Computed values

Task: estimate the rev-vdW-DF2//r2SCAN+rVV10 result for tetrakis(dimethylamido)hafnium adsorbed on a full inhibitor layer of butylphosphonic acid (bound by BuPO3H2 + OH* → PC4H10O3* + H2O; 0.7 per nm²) on methylated amorphous SiO₂ as a model for SiOCH, with 2.8 Si–CH₃ nm⁻² and 1.4 OH nm⁻² (1.45 nm² supercell) (remark: not checked against measurements; one patch of a glass that a learned potential made; the slab may have a lower form).
Answer: ΔE_ads for the molecularly adsorbed state (negative = stable) -0.69 eV

Q: What does r2SCAN+rVV10 give for bis(ethylcyclopentadienyl)ruthenium adsorbed on a full inhibitor layer of ethanethiol (bound by EtSH → C2H5S* + ½ H2; 6.3 per nm²) on clean (0001) surface of ruthenium (1.57 nm² supercell) (remark: not checked against measurements)?
A: The ΔE_ads for the molecularly adsorbed state (negative = stable) is -0.71 eV.

Task: estimate the r2SCAN+rVV10 result for tetrakis(tert-butoxo)hafnium adsorbed on a full inhibitor layer of pyridine (bound by pyridine → C5H4N* + ½ H2; 4.7 per nm²) on clean (110) surface of tungsten (1.48 nm² supercell) (remark: not checked against measurements).
Answer: ΔE_ads for the molecularly adsorbed state (negative = stable) -0.94 eV

Q: What does optB88-vdW//r2SCAN+rVV10 give for (cyclopentadienyl)trimethoxohafnium adsorbed on a full inhibitor layer of acetic acid (bound by AcOH + NH2* → C2H3O2* + NH3; 4.3 per nm²), less one molecule per cell, on a-Si₃N₄ with 4.3 NH₂/nm² and 4.3 NH/nm² (1.16 nm² supercell) (remark: not checked against measurements; one patch of a glass that a learned potential made; the slab has a lower form)?
A: The ΔE_ads for the molecularly adsorbed state (negative = stable) is -1.24 eV.